[DFT-HSE06] Ba2 Br1 F2 I1 in P4mm: theoretical largest E_g near the Fermi energy = 5.445 eV, theoretical gap between the highest occupied and lowest unoccupied levels = 5.445 eV
[PET-MAD-S 1.6 (machine-learned potential)] CdSnSb2 in I-42d: G_H = 19.04 GPa, polycrystalline Young's modulus (Hill) = 49.68 GPa, elastic tensor component C11 = 59.19 GPa, elastic tensor component C12 = 35.20 GPa, elastic tensor component C13 = 33.88 GPa, elastic tensor component C33 = 57.17 GPa
[DFT (LDA)] calcium zirconium trioxide (CaZrO₃), slab model of the (010) surface, about 10 Å thick, orientation given in the ordered crystal's axes, with strontium in place of the outermost calcium: theoretical electronic band gap = 1.5 eV
[DFT (LDA)] Al1 Au2 in Pnma (remark: doubtful: it includes the strain energy of another functional's geometry): formation energy per atom = -0.4 eV atom⁻¹ [experiment: Al1 Au2 (phase not stated): formation enthalpy = -25 kcal/mol (298 K)]
[PET-OMat-S (machine-learned potential)] orthorhombic cupric selenide, Se-site I (4-fold site), substitution level 1/18: substitution energy = 0.3 eV
[DFT-PBEsol] Ag1 La2 Sc1 in P4mm (remark: without LO-TO splitting): highest-frequency Γ mode without LO–TO splitting = 159 1/cm
[DFT-HSE06] Cu1 Sn2(001) slab in Pnma, t_film = 17.6 Å: density of states within about 0.2 eV of the Fermi energy = 0.334 states/eV per atom
[DFT-HSE06] La1 Rh4 Si4 Y1 in P4/mmm, neutral Rh antisite on the La site, 40-atom supercell, elemental reference states (remark: doubtful: it includes the strain energy of another functional's geometry): defect formation energy = 3.1 eV
[HSE12s] ordered Sc₀.₅Ga₀.₅N(010) slab in C2/m, t_film = 7.7 Å (remark: doubtful: the cell's symmetry or starting geometry may have kept it from a lower structure): conduction band minimum below the vacuum level = 3.2 eV
[DFT-HSE06] Bi1 Br6 Cs1 Sn1 in P-31c: theoretical electronic band gap = 3.3 eV
[DFT-r2SCAN] Cu1 Ir1 Sc2 in P4/mmm, neutral Cu-site vacancy, 32-atom supercell, elemental reference states: defect formation energy = 0.7 eV
[DFT (LDA)] ordered In₀.₅Ga₀.₅Sb in R3m: density of states within about 0.4 eV of the Fermi energy = 0.076 states/eV per atom
[DFT-PBEsol] Hf2AgAuCu8 in P-4m2: density of states within about 0.4 eV of the Fermi energy = 0.432 states/eV per atom, E_mix (ref. HfAuCu₄ and HfAgCu₄, both F-43m) = -1.120 meV/atom
[DFT-HSE06] Cs4RuO4 in I4/m, (100) surface, 12.8 Å film (remark: not the ground state): net magnetization = 0.2 μB per atom
[DFT-PBEsol] Na1 O6 Pb2 Ru1 in P2₁/c: density of states within about 0.4 eV of the Fermi energy = 0.345 states/eV per atom, spin polarisation near the Fermi level = 17.45 %, maximum local spin moment = 0.712 μ_B
[SevenNet-l3i5 (machine-learned potential)] Ba1 Ga1 In1 Pd1 in R3m: G_H = 16.81 GPa, polycrystalline Young's modulus (Hill) = 45.08 GPa, elastic tensor component C11 = 79.94 GPa, elastic tensor component C12 = 44.90 GPa, elastic tensor component C13 = 30.74 GPa, elastic tensor component C33 = 60.95 GPa
[DFT-r2SCAN] Al1 Ru3 Ta4(110) slab in P4/mmm, t_film = 8.5 Å: nearest-neighbor distance averaged over all atoms = 2.620 Å, slab thickness between the outermost nuclei = 6.938 Å, closest atom–atom distance = 2.493 Å
[DFT-r2SCAN] InB3N4 in P3m1: formation energy per atom = -0.3 eV atom⁻¹
[DFT-HSE06] Ag1 La1 Mg1 Si2(100) slab in I-4m2, t_film = 4.2 Å (remark: doubtful: it includes the strain energy of another functional's geometry): E_surf = 1.1 J/m2
[HISS] Al3 Ga1 In4 N8 in Pm: theoretical largest E_g near the Fermi energy = 2.818 eV, theoretical gap between the highest occupied and lowest unoccupied levels = 2.818 eV
[DFT-HSE06] Co2AlSi2 in P-3m1, Mo substituting for Co, 16.7% Mo: density of states within about 0.4 eV of the Fermi energy = 0.324 states/eV per atom
[DFT-r2SCAN] In1 Na1 Nb1 Rh1 in F-43m: speed of sound (longitudinal, polycrystalline) = 5.004 km s⁻¹, transverse wave speed c_T in a polycrystalline solid = 2.588 km s⁻¹, Debye temperature from elastic wave velocities = 335.2 K
[DFT-PBEsol] FeSi in Pm-3m, Os substituting for Fe, 3.12% Os (remark: doubtful): density of states within about 0.4 eV of the Fermi energy = 0.466 states/eV per atom
[PBEsol+SOC] Ce1 Sb1 Te1(100) slab in P4/nmm, t_film = 8.6 Å: net magnetization = 0.2 μB per atom
[DFT-PBEsol] N6 Nb1 Ti4 Zr1 in P3m1, neutral Zr antisite on the Ti site (site 1 of 4), 48-atom supercell, elemental reference states (remark: doubtful: the cells may differ in a second way, such as a distortion that only some of them made, so their differences needn't come from the stated change): defect formation energy = 0.3 eV
[DFT-PBEsol] Co2 Er1 Si2(100) slab in I4/mmm, t_film = 3.8 Å: nearest-neighbor distance averaged over all atoms = 2.349 Å, slab thickness between the outermost nuclei = 2.395 Å, closest atom–atom distance = 2.252 Å
[DFT-r2SCAN] rock-salt SnSe in Fm-3m, Pb substituting for Sn, 1 in 16: unit-cell edge length a = 6.033 Å, ⟨d⟩ from the doped site to its 6 NNs = 3.054 Å, ΔV/V (per-atom volumes) = 0.531 %
[DFT-r2SCAN] SrRuIrGa2 in I-4m2: mean atomic volume = 19 A^3/atom
[DFT-HSE06] Np1 O5 Se1, O-site N (site 3 of 3) in a sheet, 10% N-doped (remark: doubtful): valence band maximum below the vacuum level = 8.0 eV
[DFT-HSE06] Al4 Ba1 Ga2, slab model of the (110) surface, about 9 Å thick, orientation given in the ordered crystal's axes, with indium in place of the outermost gallium: theoretical electronic band gap = 0.0 eV
[vdW-DF2] Ba2 Mg1 O6 U1 in Fm-3m, O-site H, substitution level 1/18: net magnetic moment of the simulation cell (spin only) = 1 μ_B, maximum local spin moment = 0.563 μ_B
[PBEsol+D3(BJ)] In1 S1 Te1(001) slab in P2₁/c, t_film = 13.2 Å: valence band maximum below the vacuum level = 5.3 eV